When trigonal GaAl₅P₅N (space group #156) is calculated with PET-OMat-S (machine-learned potential), the mean atomic volume is 19.1 Å^3/atom.

When ZrMnGe (space group P-62m) (spins parallel) is calculated with MS-PBEl, the DOS within ~0.2 eV of EF is 0.444 states/eV per atom, the spin polarisation in the vicinity of the Fermi level is 2.29 % and the maximum local spin moment is 3.348 μ_B.